Compound; Space group; System; Functional; Remark; Result
MgW2O6; Pmn21; -; r²SCAN+U; -; "shear modulus 82 GPa; Young's modulus 206 GPa"
Sc12Co5In; Immm; -; r2SCAN meta-GGA; -; bulk modulus 75 GPa
Cu1 O1 Sc3; Pm-3m; -; r²SCAN+rVV10; -; volume 16 Å³/atom
FeB-type TiSi; Pnma; (210) surface; r2SCAN meta-GGA; -; adsorption energy of CO by r2SCAN -1.271 eV
Ba7ZnTa32O88; P312; -; r2SCAN meta-GGA; -; magnetic moment 0.0 μB/atom
NbVO5; Pnma; -; r2SCAN meta-GGA; -; "density 3.22 g/cm³; energy above competing phases -41 meV/atom; cohesive energy 6.31 eV/atom"
Au2 Lu2 Sn1; P4/mbm; -; r2SCAN meta-GGA; -; magnetic moment 0.0 μB/atom
BaCaV2O7; P21/c; -; r²SCAN+U; -; "shear modulus 25 GPa; Young's modulus 64 GPa"
Ba2 La3 Si7; Cmcm; -; r2SCAN meta-GGA; -; volume 26 Å³/atom
Na2CdSnS4; I-4; -; r2SCAN meta-GGA; -; "shear modulus 9 GPa; Young's modulus 24 GPa"
Eu2 Mg1 Zn1; P4/mmm; -; r²SCAN+rVV10; -; "largest atomic moment 6.92 μB; magnetisation 0.00 T; size of the spin polarisation at Fermi level 0.00 %; lead of parallel spins over the best other order -74 meV per magnetic atom"
SrGa2Te2Se2; Cccm; -; r²SCAN+rVV10; -; "shear modulus 15 GPa; Young's modulus 40 GPa"
Au1 Ga1 Mg1 (20-21); P-62m; -; r²SCAN+rVV10; -; surface energy 1.2 J/m2
Ge1 Ni2 O4; Fd-3m; -; r²SCAN+U; -; formation energy -1.6 eV/atom
N-Nb2O5; -; magnesium interstitial defect; a hydrogen-like model (on r²SCAN's band mass); a hydrogen-like estimate; "defect's donor level, below the conduction-band bottom 0.00 eV; defect's deepest level, from the nearer band edge 0.01 eV"
TiTa2C; Cmmm; -; r²SCAN+rVV10; -; volume 15 Å³/atom